First-principles data

Ti$_2$ZnGe$_3$ (space group Amm2); PET-OMAD-S (machine-learned potential); lowest q = 0 optical phonon frequency ν$_{opt}$ (minus sign if imaginary) 85.86 cm-1
K$_2$LiYI$_6$ (space group Fm$\bar{3}$m); DFT (PBEsol); lowest q = 0 optical phonon frequency ν$_{opt}$ (minus sign if imaginary) -33.70 cm-1
Ti$_3$In$_5$ (space group Pmmm); MACE-MPA-0 (machine-learned potential); lowest q = 0 optical phonon frequency ν$_{opt}$ (minus sign if imaginary) 68.95 cm-1
La$_4$Ag$_2$O (space group I4/mmm); HSE06 hybrid DFT; lowest q = 0 optical phonon frequency ν$_{opt}$ (minus sign if imaginary) 59.31 cm-1
MgMoCu$_2$ (space group P4/mmm); DFT (PBEsol); lowest q = 0 optical phonon frequency ν$_{opt}$ (minus sign if imaginary) 141.5 cm-1
YCoAl2 (space group Cmcm), +1.5% uniaxial strain along [100], other dimensions held; DFT (PBEsol); lowest q = 0 optical phonon frequency ν$_{opt}$ (minus sign if imaginary) 116.4 cm-1
OsPt$_5$ (space group Cmmm); DFT (PBEsol); lowest q = 0 optical phonon frequency ν$_{opt}$ (minus sign if imaginary) 98.95 cm-1
ordered Mg$_{0.2}$Cd$_{0.8}$O (space group I4/m), +2% biaxial strain in the (100) plane; SevenNet-0 (machine-learned potential); lowest q = 0 optical phonon frequency ν$_{opt}$ (minus sign if imaginary) -95.03 cm-1
LiCo$_2$GaS$_4$ (space group I$\bar{4}$2m); DFT (PBEsol); lowest q = 0 optical phonon frequency ν$_{opt}$ (minus sign if imaginary) 116.4 cm-1
InBiCl6 (space group P312); BEEF-vdW; lowest q = 0 optical phonon frequency ν$_{opt}$ (minus sign if imaginary) 39.80 cm-1
CsZnTlF$_4$ (space group I4mm); DFT-LDA; lowest q = 0 optical phonon frequency ν$_{opt}$ (minus sign if imaginary) 46.56 cm-1
Cd3Zn2Te5 (space group I-4m2); PET-OMAD-S (machine-learned potential); lowest q = 0 optical phonon frequency ν$_{opt}$ (minus sign if imaginary) 32.39 cm-1; mean phonon thermal conductivity κ$_{ph}$ at a temperature of 300 K 4.764 W/(m K); phonon thermal conductivity perpendicular to the c-axis at 300 K 5.315 W/(m K); isotopically pure lattice thermal conductivity κ$_{pure}$ at 300 K, averaged over x, y and z 4.844 W/(m K)